amorphous indium gallium zinc oxide with an atomic ratio of In:Ga:Zn = 3:1:2, O atom (neighbours Zn at 1.96 Å (which has 4 O), Zn at 2.06 Å (4 O), In at 2.11 Å (6 O), In at 2.13 Å (5 O)), quenched, defect-free, sample ID 4, 1 eV broadening applied, energy calibrant: measured ZnO peak
functional: r²SCAN with a full core hole
remark: such values missed their lab check; a learned potential made the glass
onset of the O K-edge absorption (where the cross-section reaches 0.25 Mb): 532.03 eV
centroid of the O K-edge absorption (over 528 to 548 eV): 538.76 eV
peak energy of the O K-edge absorption (1st of 3 peaks): 534.1 eV
peak energy of the O K-edge absorption (2nd of 3 peaks): 539.7 eV
peak energy of the O K-edge absorption (3rd of 3 peaks): 545.7 eV

amorphous InGaZnO4, O atom (neighbours Zn at 1.87 Å (which has 4 O), In at 2.07 Å (6 O), In at 2.18 Å (5 O), In at 2.60 Å (6 O)), defect-free, quenched sample 2, 1 eV broadening, energy scale calibrated to ZnO's measured peak
functional: LAK with a full core hole on r²SCAN geometries
remark: such values missed their lab check; a learned potential made the glass
onset of the O K-edge absorption (where the cross-section reaches 0.25 Mb): 531.69 eV
centroid of the O K-edge absorption (over 528 to 548 eV): 538.48 eV
peak energy of the O K-edge absorption (1st of 3 peaks): 533.3 eV
peak energy of the O K-edge absorption (2nd of 3 peaks): 536.7 eV
peak energy of the O K-edge absorption (3rd of 3 peaks): 538.6 eV

amorphous In-Ga mixed oxide with a molar In-to-Ga ratio of 3:1, O atom (neighbours Ga at 1.92 Å (which has 5 O), Ga at 1.95 Å (5 O), In at 2.11 Å (5 O)), quenched, defect-free, sample ID 1, 1 eV broadening applied, energy calibrant: measured ZnO peak
functional: LAK with a full core hole on r²SCAN geometries
remark: such values missed their lab check; a learned potential made the glass
onset of the O K-edge absorption (where the cross-section reaches 0.25 Mb): 531.64 eV
centroid of the O K-edge absorption (over 528 to 548 eV): 538.91 eV
peak energy of the O K-edge absorption (1st of 3 peaks): 533.5 eV
peak energy of the O K-edge absorption (2nd of 3 peaks): 537.9 eV
peak energy of the O K-edge absorption (3rd of 3 peaks): 540.2 eV

amorphous indium gallium zinc oxide with an atomic ratio of In:Ga:Zn = 10:1:1, random O atom, pristine
functional: r²SCAN with a full core hole
remark: such values missed their lab check; a learned potential made the glass
onset of the O K-edge absorption (where the cross-section reaches 0.25 Mb, with 1 eV broadening, calibrated to ZnO's measured peak, mean over 32 sites): 531.47 eV
onset of the O K-edge absorption (where the cross-section reaches 0.25 Mb, with 1 eV broadening, calibrated to ZnO's measured peak, lowest of 32 sites): 530.87 eV
onset of the O K-edge absorption (where the cross-section reaches 0.25 Mb, with 1 eV broadening, calibrated to ZnO's measured peak, highest of 32 sites): 532.23 eV
scatter (1σ) of the onset of the O K-edge absorption (over 32 sites): 0.39 eV
onset of the O K-edge absorption (where the cross-section reaches 0.25 Mb, with 1 eV broadening, calibrated to ZnO's measured peak, mean over the 3 sites where it's bonded to 2 In and 1 Ga): 531.60 eV
onset of the O K-edge absorption (where the cross-section reaches 0.25 Mb, with 1 eV broadening, calibrated to ZnO's measured peak, mean over the 9 sites where it's bonded to 3 In): 531.14 eV

amorphous form of In2O3, random O atom, pristine
functional: r²SCAN with half a core hole
remark: such values missed their lab check; a learned potential made the glass
onset of the O K-edge absorption (where the cross-section reaches 0.25 Mb, with 1 eV broadening, calibrated to ZnO's measured peak, mean over 32 sites): 531.36 eV
onset of the O K-edge absorption (where the cross-section reaches 0.25 Mb, with 1 eV broadening, calibrated to ZnO's measured peak, lowest of 32 sites): 530.85 eV
onset of the O K-edge absorption (where the cross-section reaches 0.25 Mb, with 1 eV broadening, calibrated to ZnO's measured peak, highest of 32 sites): 531.82 eV
scatter (1σ) of the onset of the O K-edge absorption (over 32 sites): 0.28 eV
onset of the O K-edge absorption (where the cross-section reaches 0.25 Mb, with 1 eV broadening, calibrated to ZnO's measured peak, mean over the 13 sites where it's bonded to 3 In): 531.13 eV
onset of the O K-edge absorption (where the cross-section reaches 0.25 Mb, with 1 eV broadening, calibrated to ZnO's measured peak, mean over the 19 sites where it's bonded to 4 In): 531.52 eV

amorphous indium gallium zinc oxide with an atomic ratio of In:Ga:Zn = 1:1:2, O atom (of a hydroxyl; neighbours Ga at 1.97 Å (which has 5 O), Zn at 2.10 Å (4 O), Zn at 2.21 Å (4 O); H at 0.971 Å; 0.97 Å from the defect) at interstitial H (charge +1; as a hydroxyl; nearest metals Ga at 2.3 Å, Zn at 2.4 Å, Zn at 2.5 Å, Zn at 2.6 Å and In at 3.1 Å), 1 eV smearing, energy calibration from the experimental ZnO peak position
functional: r²SCAN with half a core hole
remark: such values missed their lab check; a learned potential made the glass
onset of the O K-edge absorption (where the cross-section reaches 0.25 Mb): 534.05 eV
centroid of the O K-edge absorption (over 528 to 548 eV): 539.90 eV
peak energy of the O K-edge absorption (1st of 3 peaks): 535.8 eV
peak energy of the O K-edge absorption (2nd of 3 peaks): 539.2 eV
peak energy of the O K-edge absorption (3rd of 3 peaks): 542.4 eV

amorphous indium gallium zinc oxide with an atomic ratio of In:Ga:Zn = 2:1:1, mean spectrum of 8 random O atoms, quenched, defect-free, sample ID 2, 1 eV broadening applied, energy calibrant: measured ZnO peak
functional: LAK with a full core hole on r²SCAN geometries
remark: such values missed their lab check; a learned potential made the glass
onset of the O K-edge absorption (where the cross-section reaches 0.25 Mb): 531.73 eV
centroid of the O K-edge absorption (over 528 to 548 eV): 538.52 eV
peak energy of the O K-edge absorption (1st of 2 peaks): 533.8 eV
peak energy of the O K-edge absorption (2nd of 2 peaks): 537.5 eV

amorphous indium gallium zinc oxide with an atomic ratio of In:Ga:Zn = 2:1:2, O atom (neighbours Zn at 1.97 Å (which has 4 O), Zn at 2.04 Å (5 O), In at 2.11 Å (5 O), In at 2.18 Å (6 O)), quenched, defect-free, sample ID 4, 1 eV broadening applied, energy calibrant: measured ZnO peak
functional: r²SCAN with a full core hole
remark: such values missed their lab check; a learned potential made the glass
onset of the O K-edge absorption (where the cross-section reaches 0.25 Mb): 532.12 eV
centroid of the O K-edge absorption (over 528 to 548 eV): 538.53 eV
peak energy of the O K-edge absorption (1st of 2 peaks): 534.4 eV
peak energy of the O K-edge absorption (2nd of 2 peaks): 538.4 eV